Calculated properties

Compound & System & Method & Remark & Result \\
\hline
Ru(0001) (clean surface) & reaction CoCp2 → C10H9Co* + H* (by C-H scission; CoCp2 = bis(cyclopentadienyl)cobalt), supercell area of 1.01 nm² & optB88-vdW//r2SCAN+rVV10 & not checked against measurements & reaction energy (from the separated reactants to the adsorbed products) -2.18 eV \\
I-transfer step from adsorbed SiI$_{2}$(CH$_{3}$)$_{2}$ to the Mo(110) surface, SiI$_{2}$(CH$_{3}$)$_{2}$* → SiI(CH$_{3}$)$_{2}$* + I* & - & r2SCAN+rVV10//rev-vdW-DF2 & not checked against measurements & reaction energy (each species adsorbed separately) -0.48 eV \\